Computed values

According to ωB97X-D3(BJ), gaseous GaMeCl (name: chloro(methyl)gallium) has a Ga–C separation of 1.995 Å, a Ga–Cl separation of 2.177 Å and an angle between the Ga–C and Ga–Cl bonds of 114 deg.